First-principles data

Ta2N [P-31m], interstitial Al | RPBE on r2SCAN geometries (remark: not checked against measurements; it pushes an atom of N off its site) | E<sub>sol</sub>(Al) vs. bulk Al 6.06 eV
gaseous [CuI]2, name: copper monoiodide dimer | PBE0-D3(BJ)//ωB97X-D3(BJ) | ionization energy without geometry relaxation 8.65 eV
Pt [Fm-3m, #225], cleavage fracture on a (111) plane decorated with Ru_Pt substitutional defects, 3.72 Ru per nm² or 1 per 4 primitive cells of the plane, neutral cell, cut between atomic planes 2.27 Å apart | r2SCAN+rVV10 on r2SCAN geometries (remark: not checked against measurements) | energy per unit cross-sectional area to cleave into two relaxed surfaces 4.51 J/m^2
ZnGaInO<sub>4</sub> [P2/m, #10], point defect W<sub>Ga</sub>, with its cations ordered, net spin 0 μB at charge +3 and 1 μB at charge +2 | DD-r2SCAN (remark: such values missed their lab check) | emission FWHM at 0 K for hole capture in charge state +2 0.51 eV